{"formula": "antiperovskite Na3OCl", "xc": "r2SCAN", "shear modulus [GPa]": 26, "Young's modulus [GPa]": 63}
{"formula": "Pt7InSi2", "sg": "No. 139", "xc": "r2SCAN", "shear modulus [GPa]": 69, "Young's modulus [GPa]": 189}
{"formula": "Ti3O5", "sg": "No. 12", "xc": "r2SCAN+U", "shear modulus [GPa]": 58, "Young's modulus [GPa]": 153}
{"formula": "ZrTaP", "sg": "Pnma", "xc": "r2SCAN+rVV10", "shear modulus [GPa]": 112, "Young's modulus [GPa]": 283}